We ran r2SCAN+rVV10 on a pseudomorphic Co overlayer on Al(110) (remark: this method missed its lab check on wetting; includes a change of the substrate itself; a form with a torn or sheared substrate is lower; the reference is hcp Co, though this method puts fcc lower) and found that its layer 1 addition energy per atom, relative to the equilibrium bulk metal (negative: wets) is 0.34 eV, its energy cost per atom of growing monolayer 2 from strain-free bulk metal is 0.54 eV and its energy per unit area to cover the bare substrate with one monolayer taken from the bulk metal is 0.48 J m⁻².

We ran r2SCAN+rVV10 on one Ag atom on free-standing pristine monolayer GaS (remark: this method missed its lab check) and found that its binding energy at the most stable site, relative to the free atom (positive = bound) is 0.53 eV, its relative energy of the permeation transition state (reference: isolated atom) is 0.63 eV, its adsorption energy at the most stable site relative to bulk Ag, negative if more stable than the bulk is 2.63 eV and its transition-state energy of through-layer migration, bulk silver as reference is 3.79 eV.

We ran HSE06-D3//r2SCAN+rVV10 on MeSH adsorbed on amorphous SiO2 with 4.1 OH per nm² (coverage 0.69 per nm², intact) (remark: the same calculation in r2SCAN+rVV10 missed its lab check; one small patch, and a learned potential made the glass; the surface is metastable, as it has a lower form) and found that its electronic adsorption energy ΔE_ads, exothermic negative is -0.72 eV.

When the gas-phase dissociation PhPO3H2 → Ph + PO(OH)2 (parent molecule: phenylphosphonic acid) is calculated with B2GP-PLYP-D3(BJ)//ωB97X-D3(BJ) (remark: not checked against measurements), the D_0 is 4.37 eV.

When the reaction Si-OH + HF → Si-F + H2O of one molecule with one Si-OH bond in amorphous SiO2 with one OH group to six Si (modelled as Si36O75H6) (at one 1.62 Å bond picked for a low transition state, with the attacked Si bonded to 4 O, and the leaving O to 1 H and 1 Si at an angle of 122° to the bond) is calculated with r2SCAN on r2SCAN+rVV10 geometries (remark: barely checked against measurements; the glass is a bond-switching model; probably about 0.2 eV too low, to judge by coupled cluster on molecules; the highest of 2 saddles), the activation energy relative to the molecule's lowest-energy state next to the bond is 0.92 eV.

We ran r2SCAN+rVV10 on tetragonal HfO2:In,Nb (P42/nmc, 6.25% In and 6.25% Nb relative to all cations) (stress-free, Hf28In2Nb2O64 SQS supercell, one configuration) (remark: this method missed its lab check; the tetragonal cell is distorted, and is tetragonal only on average) and found that its average clamped static dielectric constant is 37.7, its lowest principal static dielectric constant at constant strain is 17.9, its intermediate principal component of the static permittivity tensor (clamped) is 44.7 and its highest principal static k value at fixed strain is 50.4.

When MoO2Cl2 adsorbed on a full inhibitor layer of HCOOH (bound by HCOOH + OH* → CHO2* + H2O; 4.5 per nm²) on non-crystalline Al2O3 with 7.2 surface OH groups per square nanometer (slab cell with a surface area of 1.11 nm²) is calculated with transition-state theory on rev-vdW-DF2//r2SCAN+rVV10 (remark: not checked against measurements; one patch of a glass that a learned potential made; the slab has a lower form; with estimated vibrations), the molecular desorption activation energy from the local Arrhenius slope at 400 °C is 0.80 eV, the log10 k_des (k_des in s⁻¹) for desorption of the intact molecule at 250 °C is 10.1, the log10 k_des (k_des in s⁻¹) for desorption of the intact molecule at 400 °C is 11.9 and the log10 k_des (k_des in s⁻¹) for desorption of the intact molecule at 550 °C is 12.9.

We ran DFT-r2SCAN on an O atom (bonded to 3 In; 3.38 Å from the defect) at interstitial H (charge +1; as a hydroxyl; nearest metals Zn at 2.4 Å, Zn at 2.6 Å, In at 2.7 Å, In at 2.9 Å and Zn at 3.0 Å) in amorphous In-Ga-Zn oxide (In:Ga:Zn = 5:1:6) (remark: not checked against measurements; a learned potential made the glass; without the cell's charged background, about 0.2 eV higher per unit of positive charge; with the core hole its sign may differ) and found that its O 1s BE shift (initial state only) vs. mean O BE of the defect-free film is -0.17 eV and its defect-induced initial-state shift in the O 1s binding energy of the same atom is 0.06 eV.

When an O atom (bonded to 3 In and 1 Ga; 2.68 Å from the defect) at interstitial H (charge +1; as a hydroxyl; nearest metals In at 2.5 Å, In at 2.6 Å, In at 2.7 Å, In at 2.9 Å and In at 3.1 Å) in amorphous In-Ga-Zn-O (In:Ga:Zn = 10:1:1) is calculated with HSE06 on r2SCAN geometries (remark: such values missed their lab check; a learned potential made the glass; includes a lasting rearrangement of the glass), the C_Q(¹⁷O) is -2.29 MHz.

When an O atom (bonded to 2 In and 1 Zn; to 2 In, 1 Ga and 1 Zn without the defect; 3.57 Å from the defect) at interstitial H (charge +1; as a hydroxyl; nearest metals Ga at 2.4 Å, Zn at 2.4 Å, In at 3.1 Å, Ga at 3.3 Å and Ga at 3.3 Å) in amorphous InGaZnO4 with a low mass density of 5.24 g cm⁻³ is calculated with DFT-r2SCAN (remark: such values missed their lab check; a learned potential made the glass), the C_Q(¹⁷O) is 5.07 MHz and the asymmetry parameter of the nuclear quadrupole interaction is 0.13.

When the reaction MoOCl4(g) + 2 SiCl4(g) + 7 H2(g) → MoSi2(s) + 12 HCl(g) + H2O(g) is calculated with ωB97M(2) with measured sublimation enthalpies and rev-vdW-DF2's formation energy of the solid (remark: the same calculation in ωB97M-V missed its lab check), the 298 K reaction enthalpy is 4.06 eV.

We ran DD-RSH-CAM on an interstitial H atom in ferroelectric strontium bismuth tantalate (remark: a lower state may be missing; this method missed its lab check) and found that its charge-state transition level (+/-) referenced to the VBM is 4.35 eV and its charge-state transition level (+/-) under the CBM is 0.12 eV.

When the second intermediate in the aqueous cleavage of the Si-O bond of SiF3-OSiH3 (a cluster model of SiO2) by water (helped by NH3) (3 further explicit waters, etchant at 1 mol/L, associative path; at this point: adduct) is calculated with B3LYP-D4/C-PCM, the Si–O_LG distance (LG: leaving group) is 1.678 Å.

We ran r2SCAN+rVV10 on the initially bare bixbyite In2O3(111) surface after replacement of 5.1 O/nm² with Br (2 Br per O replaced) (A = 1.78 nm² per surface cell) (remark: a rebuilt layer, which a real surface needn't reach) and found that its E_HOMO of the slab's top half (vs. vacuum level) is -7.59 eV and its LUMO level of the upper half of the slab relative to vacuum is -5.34 eV.

When an interstitial B atom in cubic scandium oxide (Ia-3) is calculated with r2SCAN with HSE06 band edges (remark: a lower state may be missing; such peaks were too low in GaN), the Eem (radiative h⁺ capture, initial charge +1) is 1.72 eV.

When C in place of one Ti atom 0.2 Å below the TiN(100) surface (off-site relaxation of C) is calculated with r2SCAN+rVV10 on rescaled rev-vdW-DF2 geometries (remark: the same calculation in rev-vdW-DF2 missed its lab check on pure metals; a host atom moved far off its site), the substitution energy E_subst with CH4 gas minus 2 H2 as the C source and solid Ti as the Ti sink is 6.55 eV.